Calculated properties

At the HISS level, Li3IrO4 [Cmmm] (remark: not the ground state) shows a maximum spin magnetic moment on a single atom of 0.998 μ_B.
According to BEEF-vdW, Ni₂AuSn [Fm3̄m] has a mean density of states in a window of roughly ±0.2 eV centred on EF of 0.564 states/eV per atom, an average electron speed at the Fermi level of 6.339 10⁵ m/s, a Voigt–Reuss–Hill shear modulus of 26.02 GPa, an E_VRH of 73.32 GPa, a stiffness matrix element C11 of 142.5 GPa and a stiffness matrix element C12 of 129.8 GPa.
According to r²SCAN, ordered Mg₀.₇₅Zn₀.₂₅O [Pm3̄m] has a unit-cell edge length a of 4.218 angstrom, a D_calc of 4.475 g/cc, a mean distance to the closest neighbouring atom of 2.109 angstrom, a shortest Mg–neighbor distance in the first coordination shell of 2.109 angstrom and a d_max from Mg to its first coordination shell of 2.109 angstrom.
According to RS-DDH, Pb2SnBr6 [R-3m] (at 4 GPa) has a theoretical bandgap of 2.93 eV.